DFT results

HSE06 run on Sr2AgHgBi2 intermetallic (P3m1), 2:2 superlattice finished: formation energy from the elements = -0.7 eV per atom
WC run on zirconium titanium silicide (ZrTiSi2) (Pmmm) finished: density of electronic states g(E) within roughly 0.4 eV on either side of the Fermi level = 0.573 states/eV per atom
SevenNet-0 (machine-learned potential) run on Zr4TeSe (C2/m) finished: Debye temperature derived from elastic moduli = 241.7 K
r2SCAN run on Rh2AlGa intermetallic (Fm-3m), 1:1 superlattice finished: volumetric mass density = 9.401 g/cm³, average nearest-neighbor distance = 2.589 Å, lattice parameter a = 5.979 Å, mean nearest-neighbour (NN) distance of aluminum for a coordination number of 8 = 2.589 Å, mean nearest-neighbour (NN) distance of gallium for a coordination number of 8 = 2.589 Å
vdW-DF2 run on LaAu2Sn2 intermetallic (P4/nmm) (remark: doubtful) finished: density of electronic states g(E) within roughly 0.4 eV on either side of the Fermi level = 0.402 states/eV per atom
r2SCAN run on lanthanum nickel platinum germanide (La2NiPtGe4) (C2/m), 2:2 superlattice finished: formation energy from the elements = -0.9 eV per atom
MACE-MPA-0 (machine-learned potential) run on TaAu3Zn2 (P4/mmm) finished: C44 = 57.33 GPa, maximum zone-centre vibrational frequency of the computational cell = 155.8 cm-1, Poisson's ratio (Voigt–Reuss–Hill average) = 0.382, polycrystalline P-wave velocity = 3.461 km s⁻¹, transverse sound velocity vt of the polycrystalline aggregate = 1.514 km s⁻¹, Debye temperature derived from elastic moduli = 199.9 K
r2SCAN run on lanthanum gallium telluride (LaGaTe2) (Pmn21) finished: formation energy from the elements = -1.3 eV per atom
MVS run on gadolinium lutetium oxide (GdLuO3) (P3m1), 1:1 superlattice finished: electron effective mass = 1.67 mₑ
PBEsol run on Ni2TeSe3S3 (P-31m), 2:2 superlattice finished: density of electronic states g(E) within roughly 0.4 eV on either side of the Fermi level = 0.581 states/eV per atom
LDA run on MgIrRuCoC (Pmmm), 1:1 superlattice finished: volume per atom = 12 Å3/atom
rSCAN run on vanadium cobalt nickel silicide (V2CoNiSi2) (P-3m1), 2:2 superlattice finished: density of electronic states g(E) within roughly 0.4 eV on either side of the Fermi level = 0.896 states/eV per atom